At the r2SCAN meta-GGA level, a neutral Cr-on-Si antisite in C40 CrSi2 (P6222) (27-atom cell) shows a total spin moment per cell of 2 μ_B and a maximum spin magnetic moment on a single atom of 2.671 μ_B.
At the revPBE level, a neutral missing aluminum atom in alumotantite (aluminum orthotantalate) (periodic cell with 48 atoms) shows a total spin moment per cell of 3 μ_B and a maximum spin magnetic moment on a single atom of 0.446 μ_B.
At the HSE06 hybrid DFT level, a neutral missing carbon atom (next to 1 Si and 3 Ti) in TiSiC2 (P6_3mc, No. 186) (periodic cell with 32 atoms) (remark: doubtful) shows a total spin moment per cell of 2 μ_B.
At the PBE+D3(BJ) level, an oxygen substitutional on nitrogen (next to 3 Ge) in ordered Ge1.5Si1.5N4 (P-6, No. 174) (x_O = 6.25%) (remark: doubtful) shows a total spin moment per cell of 0.279 μ_B and a maximum spin magnetic moment on a single atom of 0.035 μ_B.
According to DFT (PBEsol), a neutral sulfur-on-selenium antisite in ordered MnS0.5Se0.5 (R-3m, No. 166) (periodic cell with 28 atoms) has a total spin moment per cell of 0.000 μ_B and a maximum spin magnetic moment on a single atom of 4.050 μ_B.
At the DFT (PBEsol) level, a lead substitutional on indium (site 2 of 2) in In2GaAl2N5 (R3m, No. 160) (1 in every 6 substituted) (remark: doubtful) shows a total spin moment per cell of 0.442 μ_B and a maximum spin magnetic moment on a single atom of 0.111 μ_B.
At the DFT (PBEsol) level, a gallium substitutional on silicon in epsilon-cobalt monosilicide (1 in every 16 substituted) (remark: doubtful) shows a total spin moment per cell of 0.288 μ_B and a maximum spin magnetic moment on a single atom of 0.022 μ_B.
According to HSE06 hybrid DFT, Fe substituting for Al in AlGaP2 (P-4m2) (25% Fe) has a total spin moment per cell of 3 μ_B and a maximum spin magnetic moment on a single atom of 2.699 μ_B.
At the DFT (PBE) level, a neutral Na vacancy in NaLiNb2O6 (R3) (40-atom cell) (remark: doubtful: the moment doesn't fit the electron count, so bands are partly filled on this k-mesh) shows a total spin moment per cell of 0.869 μ_B and a maximum spin magnetic moment on a single atom of 0.053 μ_B.
At the PBEsol+D3 level, a nitrogen substitutional on oxygen (site 4 of 5) in LaP3O9 (lanthanum polyphosphate) (C222_1, No. 20) (1 in every 18 substituted) shows a total spin moment per cell of 1 μ_B.
According to HSE06 hybrid DFT, Si substituting for Al (next to 3 As and 1 Sb) in Al3PAsSb (P3m1) (8.33% Si) (remark: doubtful) has a total spin moment per cell of 0.500 μ_B and a maximum spin magnetic moment on a single atom of 0.008 μ_B.
At the DFT (PBE) level, Cu substituting for Zn (site 2 of 6) in MgZn3O4 (Pm) (1 in 12) shows a total spin moment per cell of 1 μ_B and a maximum spin magnetic moment on a single atom of 0.726 μ_B.
At the SCAN level, a nitrogen substitutional on oxygen (4-fold site) in monoclinic lithium metaborate (1 in every 16 substituted) shows a total spin moment per cell of 1 μ_B and a maximum spin magnetic moment on a single atom of 0.614 μ_B.
At the DFT (PBE) level, a neutral missing antimony atom in trigonal trimagnesium diantimonide (periodic cell with 30 atoms) (remark: doubtful: the moment doesn't fit the electron count, so bands are partly filled on this k-mesh) shows a total spin moment per cell of 0.556 μ_B and a maximum spin magnetic moment on a single atom of 0.016 μ_B.
According to r2SCAN meta-GGA, a gallium substitutional on silicon (site 2 of 2) in SnGe2Si3N8 (C2, No. 5) (1 in every 6 substituted) has a total spin moment per cell of 1 μ_B and a maximum spin magnetic moment on a single atom of 0.465 μ_B.
At the WC level, P substituting for S (next to 1 Ca and 3 Cd) in CdHgCa2S4 (P3m1) (6.25% P) shows a total spin moment per cell of 1 μ_B and a maximum spin magnetic moment on a single atom of 0.727 μ_B.
At the DFT (PBE) level, a neutral missing chlorine atom in ReNCl4 (rhenium nitride tetrachloride) (I4, No. 79) (periodic cell with 24 atoms) (remark: doubtful) shows a total spin moment per cell of 0.000 μ_B and a maximum spin magnetic moment on a single atom of 0.000 μ_B.
According to DFT (PBE), Pb substituting for In in 2H-CuInO2 (P63/mmc) (1 in 8) (remark: doubtful) has a total spin moment per cell of 0.114 μ_B and a maximum spin magnetic moment on a single atom of 0.012 μ_B.
At the DFT (PBEsol) level, a neutral N vacancy in BN (Cmc21) (under -3% of biaxial strain in the (10-10) plane, 32-atom cell) shows a total spin moment per cell of 0.999 μ_B and a maximum spin magnetic moment on a single atom of 0.206 μ_B.
At the DFT-LDA level, a niobium substitutional on tin (site 1 of 4) in ordered SnS1.25Se0.75 (Pm, No. 6) (x_Nb = 12.5%) (remark: doubtful) shows a total spin moment per cell of 0.001 μ_B and a maximum spin magnetic moment on a single atom of 0.000 μ_B.
According to DFT-LDA, a barium substitutional on rubidium (site 1 of 2) in Rb2CaSnCl6 (R3, No. 146) (1 in every 6 substituted) has a total spin moment per cell of 1 μ_B and a maximum spin magnetic moment on a single atom of 0.256 μ_B.
At the r²SCAN+rVV10 level, a neutral missing zinc atom in alpha-PbO2-type zinc(II) fluoride (periodic cell with 24 atoms) shows a total spin moment per cell of 2 μ_B and a maximum spin magnetic moment on a single atom of 0.144 μ_B.
According to r2SCAN meta-GGA, a neutral missing zirconium atom in ordered Zr0.25Ti0.75O2 (Cm, No. 8) (periodic cell with 48 atoms) (remark: doubtful) has a total spin moment per cell of 2 μ_B.
According to DFT (PBEsol), a neutral missing aluminum atom (site 2 of 2) in Ga2AlN3 (P3m1, No. 156) (periodic cell with 48 atoms) (remark: doubtful) has a total spin moment per cell of 2.999 μ_B.
At the HSE06 hybrid DFT level, a tin substitutional on indium (next to 1 In and 3 S) in In3GaSe3S (P3m1, No. 156) ((0001) biaxial strain ε∥ = -2% (ordered-cell indexing), 8.33% Sn) (remark: doubtful) shows a total spin moment per cell of 0.496 μ_B and a maximum spin magnetic moment on a single atom of 0.020 μ_B.
According to r²SCAN+D3(BJ), a nitrogen substitutional on oxygen (3-fold site) in Rb2Al2As2O7 (Imm2, No. 44) (x_N = 14.3%) has a total spin moment per cell of 1 μ_B and a maximum spin magnetic moment on a single atom of 0.566 μ_B.
At the DFT-LDA level, a neutral Sb vacancy in BiSbN2F2 (C2/c) (24-atom cell) (remark: doubtful) shows a total spin moment per cell of 0.000 μ_B and a maximum spin magnetic moment on a single atom of 0.000 μ_B.
At the r²SCAN+rVV10 level, a neutral missing lanthanum atom in hexagonal lanthanum trichloride (periodic cell with 24 atoms) shows a total spin moment per cell of 3 μ_B and a maximum spin magnetic moment on a single atom of 0.355 μ_B.
According to DFT (PBE), a zinc substitutional on antimony in a sheet of BiSbSeTe2 (x_Zn = 14.3%) (remark: doubtful: the moment doesn't fit the electron count, so bands are partly filled on this k-mesh) has a total spin moment per cell of 0.701 μ_B and a maximum spin magnetic moment on a single atom of 0.033 μ_B.
At the DFT (PBE) level, a neutral missing nitrogen atom (site 6 of 6) in Y2Sc3InN6 (Pm, No. 6) (periodic cell with 36 atoms) (remark: doubtful: the moment doesn't fit the electron count, so bands are partly filled on this k-mesh) shows a total spin moment per cell of 0.852 μ_B and a maximum spin magnetic moment on a single atom of 0.056 μ_B.
At the DFT-LDA level, a neutral missing antimony atom in Al3SbP2 (Cc, No. 9) (periodic cell with 36 atoms) (remark: doubtful) shows a total spin moment per cell of 0.333 μ_B and a maximum spin magnetic moment on a single atom of 0.163 μ_B.
At the HSE06 hybrid DFT level, a neutral tellurium-on-indium antisite in chalcopyrite lithium indium ditelluride (periodic cell with 32 atoms) (remark: doubtful) shows a total spin moment per cell of 1 μ_B and a maximum spin magnetic moment on a single atom of 0.335 μ_B.